Au4Ag2Cd3 in C2/m, -2.4% biaxial strain in the (010) plane; r2SCAN+D3(BJ); near-Fermi-level density of states (DOS, window half-width ≈ 0.2 eV) 0.286 states/eV per atom; mean in-plane stress (negative in compression) -3.687 GPa
montroydite (HgO) in Pnma, orthorhombic, uniaxially strained by +1.5% along [100]; LDA (VWN); calculated E_g^dir 1.400 eV
RaSr2PdO5 in Immm, +1.6% uniaxial strain along [010]; HSE06 hybrid DFT (remark: doubtful); calculated band gap 1.11 eV
MgHgZn2TeSe3 in Cm, monoclinic; r2SCAN meta-GGA; average volume per atom 26.6 Å^3/atom
Sc5Ag4Li in P4/mmm; r2SCAN meta-GGA; ρ_calc 5.466 g/cm^3; mean NN distance 2.952 Å; a 3.437 Å; c 17.06 Å; average distance from the Li site to its 8 nearest neighbors 3.013 Å
CdPb4S5 in I4/mmm, tetragonal, uniaxially strained by +2% along [100]; PET-OMAD-S (machine-learned potential); E_strained − E_unstrained 1.500 meV/atom; uniaxial stress (tension positive) 0.992 GPa
GeAs2Te4 in R-3m, R-3m order with 20% unlike pairs; r2SCAN+rVV10; E_f -0.01 eV atom⁻¹
L10 PtNi; PBEsol+DMFT; long-time d-shell moment in the paramagnet (maximum over sites) 0.308 μB; largest instantaneous d-shell moment m_inst 1.063 μB; quasiparticle mass enhancement factor m*/m_b 1.609
Pt2NiZn in I4/mmm, tetragonal, FM; r2SCAN meta-GGA; average volume per atom 13.7 Å^3/atom
GeSn2Se2Te in Fmm2, orthorhombic; DFT (PBEsol); average volume per atom 26.2 Å^3/atom
CaPdAs in P-6m2, hexagonal; HSE06 hybrid DFT; calculated band gap 0.00 eV
BaAgN in C2/c, monoclinic, +2.4% uniaxial deformation along [010], cell otherwise fixed; r2SCAN meta-GGA; mean NN distance 2.334 Å; minimum distance from Ba to its nearest neighbors 2.770 Å; first-shell Ba bond distance (max.) 3.001 Å
perovskite KNiF3 in Pm-3m, -0.75% biaxial strain in the (001) plane; r2SCAN meta-GGA; average volume per atom 12.6 Å^3/atom
Ti5Co6Cu in Immm, +1.5% uniaxial strain along [001]; HSE06 hybrid DFT; calculated band gap 0.00 eV
Ga4CO4 in Cmc21, orthorhombic; TPSS; average volume per atom 14.0 Å^3/atom
epsilon-Fe2N-type W2C, under biaxial strain of +2% in the (11-20) plane; DFT (PBEsol); RI at 589 nm 3.356; RI at 193 nm 2.297